DFT results

Mg₅Te₄Se [No. 156] by r2SCAN+rVV10 -> electrons per atom (filled shells, Te 5s) 1.9, band centre from the valence band top (filled shells, Te 5s) -10.06 eV, electrons per atom (filled shells, Te 5p) 5.4, band centre from the valence band top (filled shells, Te 5p) -1.56 eV, electrons per atom (filled shells, Se 4p) 5.4, band centre from the valence band top (filled shells, Se 4p) -2.14 eV
C₁₄H₈Cl₂N₂O₂ [No. 14] by r2SCAN+rVV10 -> electrons per atom (filled shells, C 2p) 2.6, band centre from the valence band top (filled shells, C 2p) -5.17 eV, electrons per atom (filled shells, H 1s) 0.7, band centre from the valence band top (filled shells, H 1s) -5.94 eV, electrons per atom (filled shells, O 2p) 4.5, band centre from the valence band top (filled shells, O 2p) -4.48 eV
Ce2NpHfN6 [P21/c] by r2SCAN -> electrons per atom (filled shells, Ce 5d) 1.7, band centre from the valence band top (filled shells, Ce 5d) -2.74 eV, electrons per atom (filled shells, Ce 4f) 0.9, band centre from the valence band top (filled shells, Ce 4f) -1.27 eV, electrons per atom (filled shells, Np 6d) 1.8, band centre from the valence band top (filled shells, Np 6d) -3.16 eV
Y3Au2In9 [Immm] by r2SCAN -> electrons per atom (filled shells, In 5p) 2.2, band centre from the Fermi level (filled shells, In 5p) -3.45 eV
Nb₆VMo₅ [No. 71] by r2SCAN -> electrons per atom (filled shells, Nb 4d) 4.2, band centre from the Fermi level (filled shells, Nb 4d) -2.08 eV, electrons per atom (filled shells, V 3d) 3.8, band centre from the Fermi level (filled shells, V 3d) -1.45 eV, electrons per atom (filled shells, Mo 4d) 5.3, band centre from the Fermi level (filled shells, Mo 4d) -2.01 eV
Sc₂Mg₂Fe [No. 139] by r2SCAN -> electrons per atom (filled shells, Sc 3d) 2.0, band centre from the Fermi level (filled shells, Sc 3d) -1.31 eV, electrons per atom (filled shells, Fe 3d) 6.8, band centre from the Fermi level (filled shells, Fe 3d) -1.94 eV
HfTi₂ZnN [No. 123] by r2SCAN -> electrons per atom (filled shells, N 2p) 4.1, band centre from the Fermi level (filled shells, N 2p) -5.62 eV
Cu2Mo(NH3)4(CN)8 [Fdd2] by r2SCAN+rVV10 -> electrons per atom (filled shells, N 2p) 3.9, band centre from the valence band top (filled shells, N 2p) -4.98 eV, electrons per atom (filled shells, H 1s) 0.4, band centre from the valence band top (filled shells, H 1s) -7.64 eV
Co₃Ti(PO₄)₄ [No. 6] by r2SCAN+U -> electrons per atom (filled shells, O 2p) 5.0, band centre from the valence band top (filled shells, O 2p) -3.82 eV
CaZn5Al2 [Immm] by r2SCAN -> electrons per atom (filled shells, Zn 3d) 10, band centre from the Fermi level (filled shells, Zn 3d) -7.72 eV, electrons per atom (filled shells, Al 3p) 3.4, band centre from the Fermi level (filled shells, Al 3p) -2.98 eV
K₂MgU₂Te₆ [No. 12] by r2SCAN+rVV10 -> electrons per atom (filled shells, K 3p) 6.0, band centre from the Fermi level (filled shells, K 3p) -14.31 eV, electrons per atom (filled shells, U 6d) 2.4, electrons per atom (filled shells, U 5f) 2.9, band centre from the Fermi level (filled shells, U 5f) -0.82 eV, electrons per atom (filled shells, Te 5s) 1.7
AuGeTe [P21/c] by r2SCAN+rVV10 -> electrons per atom (filled shells, Te 5s) 1.8, band centre from the Fermi level (filled shells, Te 5s) -11.96 eV, electrons per atom (filled shells, Te 5p) 4.2, band centre from the Fermi level (filled shells, Te 5p) -3.71 eV